Calculated properties

With DD-r2SCAN, we obtain for the Cl_C–N_C complex in 4H-SiC (energetically preferred configuration in each charge state) (remark: not checked against measurements) a P_min (q = +1, E_F at VBM), lowest principal value of the elastic dipole tensor P_ij (P > 0 for expansion) of 6.4 eV, an intermediate principal value of the elastic dipole tensor (positive = expansive) for charge state +1, Fermi level at the VBM of 14.5 eV and a P_1 in the +1 charge state for E_F = E_v (elastic dipole principal values ordered P_1 ≥ P_2 ≥ P_3, positive for dilatation of the crystal) of 33.7 eV.
With hybrid DFT (HSE06), we obtain for Hf on Al's site next to interstitial H in θ-Al2O3 (space group C2/m) (in its lowest form at each charge) (remark: the pair may not be bound; not checked against measurements) a P_min (q = +2, E_F at VBM), lowest principal value of the elastic dipole tensor P_ij (P > 0 for expansion) of 14.1 eV, an intermediate principal value of the elastic dipole tensor (positive = expansive) for charge state +2, Fermi level at the VBM of 20.6 eV and a P_1 in the +2 charge state for E_F = E_v (elastic dipole principal values ordered P_1 ≥ P_2 ≥ P_3, positive for dilatation of the crystal) of 21.5 eV.
Calculations on La on Hf's site next to Ta on Hf's site in monoclinic HfO2 (space group P21/c) (in its lowest form at each charge) with DD-r2SCAN (remark: not checked against measurements) yield an algebraically smallest eigenvalue of P_ij, the elastic dipole tensor, in the 0 charge state (positive if the crystal expands) of 7.9 eV, an intermediate principal elastic dipole component, charge 0 (sign convention: positive = expansive) of 16.0 eV and a P_1 in the 0 charge state (elastic dipole principal values ordered P_1 ≥ P_2 ≥ P_3, positive for dilatation of the crystal) of 19.8 eV.
Calculations on the N_O–Zr_Ga complex in β-Ga2O3 (space group C2/m, #12) (energetically preferred configuration in each charge state) with DFT (r2SCAN) (remark: the pair may not be bound; not checked against measurements) yield a P_min (q = +2, E_F at VBM), lowest principal value of the elastic dipole tensor P_ij (P > 0 for expansion) of -0.8 eV, an intermediate principal value of the elastic dipole tensor (positive = expansive) for charge state +2, Fermi level at the VBM of 16.6 eV and a P_1 in the +2 charge state for E_F = E_v (elastic dipole principal values ordered P_1 ≥ P_2 ≥ P_3, positive for dilatation of the crystal) of 17.0 eV.
Calculations on a substitutional vanadium impurity at the aluminum site in wurtzite AlN (energetically preferred configuration in each charge state) with hybrid DFT (HSE06) (remark: not checked against measurements) yield a P_min (q = +2, E_F at VBM), lowest principal value of the elastic dipole tensor P_ij (P > 0 for expansion) of -4.5 eV, an intermediate principal value of the elastic dipole tensor (positive = expansive) for charge state +2, Fermi level at the VBM of -4.5 eV and a P_1 in the +2 charge state for E_F = E_v (elastic dipole principal values ordered P_1 ≥ P_2 ≥ P_3, positive for dilatation of the crystal) of 11.3 eV.
Calculations on the Ta_Hf–V_Zr complex in HfZrO4 (space group Pc, #7) (ordered alloy, lowest-energy configuration for each charge state) with DD-r2SCAN (remark: not checked against measurements) yield a P_min (q = -1, E_F at VBM), lowest principal value of the elastic dipole tensor P_ij (P > 0 for expansion) of -7.1 eV, an intermediate principal value of the elastic dipole tensor (positive = expansive) for charge state -1, Fermi level at the VBM of -0.5 eV and a P_1 in the -1 charge state for E_F = E_v (elastic dipole principal values ordered P_1 ≥ P_2 ≥ P_3, positive for dilatation of the crystal) of 11.9 eV.
With hybrid DFT (HSE06), we obtain for interstitial Pd in HfSiO4 (space group I41/amd) (in the lowest form on its migration path) (remark: not checked against measurements) an algebraically smallest eigenvalue of P_ij, the elastic dipole tensor, in the 0 charge state (positive if the crystal expands) of 12.3 eV, an intermediate principal elastic dipole component, charge 0 (sign convention: positive = expansive) of 14.6 eV and a P_1 in the 0 charge state (elastic dipole principal values ordered P_1 ≥ P_2 ≥ P_3, positive for dilatation of the crystal) of 17.9 eV.
Calculations on the As_N–Fe_Ga complex in wurtzite GaN (space group P6_3mc, #186) (energetically preferred configuration in each charge state) with hybrid DFT (HSE06) (remark: not checked against measurements) yield a P_min (q = -1, E_F at VBM), lowest principal value of the elastic dipole tensor P_ij (P > 0 for expansion) of 22.6 eV, an intermediate principal value of the elastic dipole tensor (positive = expansive) for charge state -1, Fermi level at the VBM of 23.3 eV and a P_1 in the -1 charge state for E_F = E_v (elastic dipole principal values ordered P_1 ≥ P_2 ≥ P_3, positive for dilatation of the crystal) of 23.8 eV.
Calculations on the Ca_Y–Hf_Y complex in C-type Y2O3 (energetically preferred configuration in each charge state) with DD-r2SCAN (remark: the supercell may bias an open shell's anisotropy; unreliable, as a carrier is only weakly bound; not checked against measurements) yield a P_min (q = -1, E_F at VBM), lowest principal value of the elastic dipole tensor P_ij (P > 0 for expansion) of -4.3 eV, an intermediate principal value of the elastic dipole tensor (positive = expansive) for charge state -1, Fermi level at the VBM of -3.5 eV and a P_1 in the -1 charge state for E_F = E_v (elastic dipole principal values ordered P_1 ≥ P_2 ≥ P_3, positive for dilatation of the crystal) of -0.6 eV.
Calculations on the point defect Ag_i in rutile GeO2 (at the lowest point of the migration energy curve) with DFT (r2SCAN) (remark: the supercell may bias an open shell's anisotropy; not checked against measurements) yield a P_min (q = +2, E_F at VBM), lowest principal value of the elastic dipole tensor P_ij (P > 0 for expansion) of 17.8 eV, an intermediate principal value of the elastic dipole tensor (positive = expansive) for charge state +2, Fermi level at the VBM of 33.3 eV and a P_1 in the +2 charge state for E_F = E_v (elastic dipole principal values ordered P_1 ≥ P_2 ≥ P_3, positive for dilatation of the crystal) of 45.7 eV.